[r2SCAN] BGeNi₄ [P2₁/m]: density = 8.52 g/cm3, decomposition energy ΔE_d (compound minus competing phases) = 64 meV atom⁻¹, cohesive energy per atom = 4.98 eV per atom, electronic DOS g(E_F) = 0.54 per eV per atom